Calculated properties

## wurtzite GaN (space group P63mc), P on N's site next to P on N's site
HSE06 results
binding energy for P_{N}• + P_{N}• -> (P_{N}-P_{N})•• (> 0 is attractive): 1.34 eV
binding energy for P_{N}× + P_{N}× -> (P_{N}-P_{N})× (> 0 is attractive): -0.02 eV

## wurtzite ZnO (space group P63mc), S on O's site next to a vacancy of O
r2SCAN results
binding energy for S_{O}× + V_{O}•• -> (S_{O}-V_{O})•• (> 0 is attractive): 0.13 eV
binding energy for S_{O}× + V_{O}× -> (S_{O}-V_{O})× (> 0 is attractive): 0.10 eV

## monoclinic HfO2 (space group P21/c, no. 14), Sc-for-Hf substitution next to a Mg-for-Hf substitution
PBE0 results
remark: the host may rearrange around Mg_Hf–Sc_Hf(+1); the host may rearrange around Mg_Hf(+1)
binding energy for Mg_{Hf}• + Sc_{Hf}× -> (Mg_{Hf}-Sc_{Hf})• (> 0 is attractive): 0.57 eV

## bixbyite In2O3, Mo-for-In substitution next to a Mg-for-In substitution
HSE06 results
remark: the host may rearrange around Mg_In(+1)
binding energy for Fermi level at the host's own trapped hole's level (> 0 is attractive): 0.33 eV

## alpha-Al2O3 (space group R-3c), Ge on Al's site next to a vacancy of O
PBE0 results
remark: Ge_Al–v_O can rearrange into a lower defect
binding energy for Ge_{Al}• + V_{O}•• -> (Ge_{Al}-V_{O})••• (> 0 is attractive): -0.91 eV
binding energy for Ge_{Al}• + V_{O}× -> (Ge_{Al}-V_{O})• (> 0 is attractive): 1.95 eV
binding energy for Ge_{Al}× + V_{O}× -> (Ge_{Al}-V_{O})× (> 0 is attractive): 2.19 eV
binding energy for Ge_{Al}′ + V_{O}× -> (Ge_{Al}-V_{O})′ (> 0 is attractive): 1.45 eV
binding energy for Ge_{Al}′′ + V_{O}× -> (Ge_{Al}-V_{O})′′ (> 0 is attractive): 2.59 eV

## α-quartz SiO2, Li interstitial defect next to a Ga-for-Si substitution
PBE0 results
remark: Ga_Si–Li_i can rearrange into a lower defect
binding energy for Ga_{Si}× + Li_{i}• -> (Ga_{Si}-Li_{i})• (> 0 is attractive): 0.37 eV
binding energy for Ga_{Si}′ + Li_{i}• -> (Ga_{Si}-Li_{i})× (> 0 is attractive): 1.39 eV

## wurtzite AlN, Si-for-Al substitution next to a Ca-for-Al substitution
PBE0 results
binding energy for Ca_{Al}• + Si_{Al}• -> (Ca_{Al}-Si_{Al})•• (> 0 is attractive): -0.08 eV
binding energy for Ca_{Al}× + Si_{Al}• -> (Ca_{Al}-Si_{Al})• (> 0 is attractive): 0.35 eV
binding energy for Ca_{Al}′ + Si_{Al}• -> (Ca_{Al}-Si_{Al})× (> 0 is attractive): 0.69 eV

## B1 MgO, O vacancy next to an Al-for-Mg substitution
HSE06 results
binding energy for Al_{Mg}• + V_{O}•• -> (Al_{Mg}-V_{O})••• (> 0 is attractive): -0.76 eV
binding energy for Al_{Mg}• + V_{O}• -> (Al_{Mg}-V_{O})•• (> 0 is attractive): -0.46 eV
binding energy for Al_{Mg}• + V_{O}× -> (Al_{Mg}-V_{O})• (> 0 is attractive): 0.03 eV

## anatase (TiO2), O vacancy next to an Y-for-Ti substitution
HSE06 results
binding energy for Y_{Ti}× + V_{O}•• -> (Y_{Ti}-V_{O})•• (> 0 is attractive): -0.08 eV

## c-Si, Ni interstitial defect next to a substitutional P atom
HSE06 results
binding energy for p-type limit, E_F = E_v (> 0 is attractive): -0.04 eV
binding energy for E_F = E_v + E_g/2 (> 0 is attractive): -0.04 eV
binding energy for n-type limit, E_F = E_c (> 0 is attractive): -0.01 eV
binding energy for neutral defects (> 0 is attractive): -0.01 eV

## wurtzite BeO (space group P63mc, no. 186), Be vacancy next to a Be vacancy
HSE06 results
remark: v_Be–v_Be(+2) can rearrange into a lower defect; v_Be–v_Be can rearrange into a lower defect
binding energy for V_{Be}• + V_{Be}• -> (V_{Be}-V_{Be})•• (> 0 is attractive): -0.27 eV

## HfZrO4 (space group Pc), Al on Hf's site next to Sr on Hf's site, an ordered alloy
PBE0 results
remark: the host may rearrange around Al_Hf–Sr_Hf(-1)
binding energy for Al_{Hf}′ + Sr_{Hf}× -> (Al_{Hf}-Sr_{Hf})′ (> 0 is attractive): 1.49 eV